Computed values

Crystal	Symmetry	Method	Result	lab value
MgZn₂O₃	Immm	r2SCAN	ρ 5.87 g/cm³; energy relative to the most stable decomposition products 64 meV atom⁻¹; cohesive energy of the solid 4.20 eV per atom	-
CuAlTe₂	P4̄m2	r2SCAN+rVV10	ρ 5.32 g/cm³; energy relative to the most stable decomposition products 7 meV atom⁻¹; cohesive energy of the solid 3.61 eV per atom	CuAlTe2 (chalcopyrite, I-42d): density = 5.5 g/cm³
BiOI	R3̄m	r2SCAN+D4	calculated energy gap 2.0 eV	BiOI (P4/nmm): band gap = 1.77 eV
α-Sr₂VO₄	-	r2SCAN+U	ρ 5.16 g/cm³; energy relative to the most stable decomposition products -10 meV atom⁻¹	-